DFT results

Task: estimate the r2SCAN+rVV10 result for P4/mmm FePt(100) on R3c BiAlO3(11-20).
Answer: shortest distance across 1.85 Å and interface dipole 0.0437 eV